PBEsol gives K2SBr5Cl [I4mm, #107] a highest zone-centre vibration of the computed cell of 321.2 cm⁻¹. PBEsol gives Mo3SiGe5 [C2, #5] a highest zone-centre vibration of the computed cell of 350.0 cm⁻¹ and an energy of mixing from MoSi2 and MoGe2 in the P6222 structure of 13.26 meV/atom. PBEsol predicts that Ti2GeO6 [C222] has a highest zone-centre vibration of the computed cell of 994.5 cm⁻¹. PBEsol gives In4TeS3 [Fmm2, #42] a highest zone-centre vibration of the computed cell of 312.9 cm⁻¹. MACE-MPA-0 (machine-learned potential) predicts that PdPt3Ni4Ge2Ti2 [I4mm] has a highest zone-centre vibration of the computed cell of 266.3 cm⁻¹. r2SCAN+D3(BJ) predicts that In4Se5S3 [Cm, #8] has a highest zone-centre vibration of the computed cell of 379.9 cm⁻¹ and an energy of mixing from InSe2 and InS2 in the C2/m structure of 13.18 meV/atom. PBEsol predicts that a two-dimensional crystal of Sn3Te2S4 has a highest zone-centre vibration of the computed cell of 317.6 cm⁻¹. PET-OMAD-S (machine-learned potential) gives Ca2AgAu3Ge2S8 [P2, #3] a highest zone-centre vibration of the computed cell of 376.9 cm⁻¹. SevenNet-0 (machine-learned potential) predicts that NbPtCuNi3 [R3m, #160] has a highest zone-centre vibration of the computed cell of 360.8 cm⁻¹ and an energy of mixing from NbPtCu4 and NbPtNi4 in the F-43m structure of -24.32 meV/atom. PET-OMat-S (machine-learned potential) predicts that BaSr3RhAu [Pmm2, #25] has a highest zone-centre vibration of the computed cell of 130.7 cm⁻¹. PET-OMat-S (machine-learned potential) predicts that Ba4Ru4As3P [I4mm, #107] has a highest zone-centre vibration of the computed cell of 347.0 cm⁻¹ and an energy of mixing from BaRuP and BaRuAs in the P4/nmm structure of 2.190 meV/atom. PET-OMat-S+D3(BJ) (machine-learned potential) predicts that Ag4Hg2SiGeS6Te2 [Pm, #6] has a highest zone-centre vibration of the computed cell of 503.6 cm⁻¹ and an energy of mixing from Ag2HgGeS3Te and Ag2HgSiS3Te in the Cm structure of 0.592 meV/atom. EAM (force field) gives TiCu3Ni2 [R3m] a highest zone-centre vibration of the computed cell of 412.6 cm⁻¹ and an energy of mixing from TiCu5 and TiNi5 in the F-43m structure of 34.77 meV/atom. SevenNet-0 (machine-learned potential) gives U4Pd3PtAu16 [P-43m, #215] a highest zone-centre vibration of the computed cell of 227.7 cm⁻¹. PBEsol gives LiLuF4 [I41/a, #88] a highest zone-centre vibration of the computed cell of 478.8 cm⁻¹. MACE-MPA-0 (machine-learned potential) predicts that La2Ni3Au4 [Fmmm, #69] has a highest zone-centre vibration of the computed cell of 171.1 cm⁻¹.